SrScSn2Si2 (Amm2), -0.5% biaxial strain in the (001) plane
functional: PET-OMat-S (machine-learned potential)
energy relative to the unstrained cell: 0.378 meV/atom
mean in-plane stress, positive in tension: -0.506 GPa

Ge3Si2C7 (Cm), +2.4% biaxial strain in the (100) plane
functional: PET-MAD-S 1.6 (machine-learned potential)
energy relative to the unstrained cell: 14.67 meV/atom
mean in-plane stress, positive in tension: 7.809 GPa

cobalt monoboride (Pnma), -3.6% uniaxial strain along [100]
functional: SevenNet-l3i5 (machine-learned potential)
energy relative to the unstrained cell: 7.568 meV/atom
uniaxial stress, positive in tension: -8.783 GPa

A15 Mo3Pt (Pm-3n), +2% biaxial strain in the (111) plane, other dimensions held
functional: PET-MAD-S 1.6 (machine-learned potential)
energy relative to the unstrained cell: 17.04 meV/atom
mean in-plane stress, positive in tension: 8.638 GPa